Simulation summary

bare Cu(111), reaction [C6H6N]* + HfCp2Cl2 → Cl* + [C6H6N]Hf(C5H5)2Cl (HfCp2Cl2 = dichlorobis(cyclopentadienyl)hafnium) at a full inhibitor layer of aniline (bound by aniline → C6H6N* + ½ H2; 5.4 per nm²), 1.48 nm² cell, gas at 10 Pa / transition-state theory on optB88-vdW//r²SCAN+rVV10 (remark: not checked against measurements; a higher saddle may lie on the way; a surface atom is drawn up, over an unknown barrier; an inhibitor lifts off the surface, over an unknown barrier; an unconfirmed saddle; with estimated vibrations) / log10 of the net rate per site in s⁻¹ at 150 °C, for this reaction in the absence of competing ones: -14.4 / log10 of the net rate per site in s⁻¹ at 250 °C, for this reaction in the absence of competing ones: -11.9 / log10 of the net rate per site in s⁻¹ at 350 °C, for this reaction in the absence of competing ones: -10.1
amorphous TiO2 with 4.1 OH per nm², reaction O-H* + Ru(EtCp)2 → O-Ru(EtCp)* + EtCpH (Ru(EtCp)2 = bis(ethylcyclopentadienyl)ruthenium) at a full inhibitor layer of pyridine (bound by pyridine + H* → C5H6N*; 1.4 per nm²), less one molecule per cell,, 1.46 nm² cell, gas at 10 Pa / transition-state theory on HSE06-D3(BJ)//r²SCAN+rVV10 (remark: not checked against measurements; one patch of a glass that a learned potential made; with estimated vibrations) / log10 of the net rate per site in s⁻¹ at 150 °C, for this reaction in the absence of competing ones: -11.7 / log10 of the net rate per site in s⁻¹ at 250 °C, for this reaction in the absence of competing ones: -9.7 / log10 of the net rate per site in s⁻¹ at 350 °C, for this reaction in the absence of competing ones: -8.3
bare TiN(100), reaction MoOCl4 → MoOCl3* + Cl* at a full inhibitor layer of acetylacetone (enol) (bound by Hacac → C5H7O2* + ½ H2; 3.4 per nm²), 1.78 nm² cell, gas at 10 Pa / transition-state theory on optB88-vdW//r²SCAN+rVV10 (remark: not checked against measurements; a product has no bond to the surface, and might desorb; each molecule is taken to wait as the bound ion; its electronic state is in doubt; the adsorbed precursor is ionized, so this holds only at about one per cell; the product can fall back, so it assumes a further step that takes 1 s; with estimated vibrations) / log10 of the net rate per site in s⁻¹ at 250 °C, for this reaction in the absence of competing ones: -6.4 / log10 of the net rate per site in s⁻¹ at 400 °C, for this reaction in the absence of competing ones: -5.4 / log10 of the net rate per site in s⁻¹ at 550 °C, for this reaction in the absence of competing ones: -4.7
bare Ru(0001) surface, reaction HfI4 → HfI3* + I* at a full inhibitor layer of butanal (bound by butanal → C4H7O* + ½ H2; 3.8 per nm²), less one molecule per cell,, supercell area 1.57 nm², p_gas = 10 Pa / transition-state theory on optB88-vdW//r²SCAN+rVV10 (remark: not checked against measurements; from a constrained structure, not a true saddle; the inhibitors move aside, over an unknown barrier; with estimated vibrations) / log10 of the net rate per site in s⁻¹ at 150 °C, for this reaction in the absence of competing ones: 4.0 / log10 of the net rate per site in s⁻¹ at 250 °C, for this reaction in the absence of competing ones: 3.9 / log10 of the net rate per site in s⁻¹ at 350 °C, for this reaction in the absence of competing ones: 3.9
OH-terminated a-HfO₂ (6.7 groups/nm²) following O–H* + Ru(C5H4C2H5)2(g) → O–Ru(C5H4C2H5)* + C5H5C2H5(g), reaction Ru(EtCp)* + H2 → RuH(EtCp)* + H* (with that H on an atom that held the fragment), supercell area 1.19 nm², p_gas = 10 Pa / transition-state theory on HSE06-D3(BJ)//r²SCAN+rVV10 (remark: not checked against measurements; one patch of a glass that a learned potential made; the adsorbed molecule has a nearly broken bond; the product can fall back, so it assumes a further step that takes 1 s; the reference surface relaxed to a lower form; with estimated vibrations) / log10 of the net rate per site in s⁻¹ at 150 °C, for this reaction in the absence of competing ones: -17.1 / log10 of the net rate per site in s⁻¹ at 250 °C, for this reaction in the absence of competing ones: -15.9 / log10 of the net rate per site in s⁻¹ at 350 °C, for this reaction in the absence of competing ones: -15.0 / log10 of the net rate per site in s⁻¹ at 450 °C, for this reaction in the absence of competing ones: -14.4
a-SiO₂ (4.1 OH/nm²), reaction [C4H9O3P]H* + MoF6 → [C4H9O3P]MoF5* + HF at a full inhibitor layer of butylphosphonic acid (bound by BuPO3H2 + OH* → PC4H10O3* + H2O; 3.4 per nm²), less one molecule per cell,, supercell area 1.45 nm², p_gas = 10 Pa / transition-state theory on r²SCAN+rVV10 (remark: not checked against measurements; a higher saddle may lie on the way; from a constrained structure, not a true saddle; one patch of a glass that a learned potential made; the products lie above the transition state; the separated products may be too high; the slab has a lower form; the top may be a constrained point on the way into the layer; with estimated vibrations) / log10 of the net rate per site in s⁻¹ at 250 °C, for this reaction in the absence of competing ones: -0.1 / log10 of the net rate per site in s⁻¹ at 400 °C, for this reaction in the absence of competing ones: 0.1 / log10 of the net rate per site in s⁻¹ at 550 °C, for this reaction in the absence of competing ones: 0.0
bare W(110) surface, reaction HfCp(NMe2)3 → C11H22HfN3* + H* (by C-H scission; HfCp(NMe2)3 = (cyclopentadienyl)tris(dimethylamido)hafnium) at a full inhibitor layer of aniline (bound by aniline → C6H6N* + ½ H2; 2.0 per nm²), less one molecule per cell,, supercell area 1.48 nm², p_gas = 10 Pa / transition-state theory on optB88-vdW//r²SCAN+rVV10 (remark: not checked against measurements; an unconfirmed saddle; with estimated vibrations) / log10 of the net rate per site in s⁻¹ at 150 °C, for this reaction in the absence of competing ones: 4.0 / log10 of the net rate per site in s⁻¹ at 250 °C, for this reaction in the absence of competing ones: 4.1 / log10 of the net rate per site in s⁻¹ at 350 °C, for this reaction in the absence of competing ones: 3.5
bare Mo(110), reaction MeSH → CH3S* + H* (by C-H scission; MeSH = methanethiol), 1.12 nm² cell, gas at 10 Pa / transition-state theory on r²SCAN+rVV10 (remark: this method missed its lab check on sticking probabilities; assumes that the H is carried off; with estimated vibrations) / log10 of the net rate per site in s⁻¹ at 150 °C, for this reaction in the absence of competing ones: 4.5 / log10 of the net rate per site in s⁻¹ at 250 °C, for this reaction in the absence of competing ones: 4.5 / log10 of the net rate per site in s⁻¹ at 350 °C, for this reaction in the absence of competing ones: 4.5 / log10 of the net rate per site in s⁻¹ at 450 °C, for this reaction in the absence of competing ones: 4.5